Within DFT (PBEsol), Cu5Si [P-62m] is found to have a density of states within about 0.4 eV of the Fermi level of 0.329 states/eV per atom.

Within MS1, antimony on the sulfur site (site 2 of 7) in monoclinic Nb<sub>2</sub>Mo<sub>2</sub>S<sub>7</sub>Se [Pm, no. 6] (1 of 14 replaced) is found to have a density of states within about 0.4 eV of the Fermi level of 0.467 states/eV per atom.